Calculated properties

WC run on triclinic ordered Ta0.5Nb1.5O5 (space group P1, no. 1) (remark: doubtful: it includes the strain energy of another functional's geometry) finished: energy relative to the composition-weighted average of Nb2O5 and Ta2O5 in their C2/c forms = 0.529 meV per atom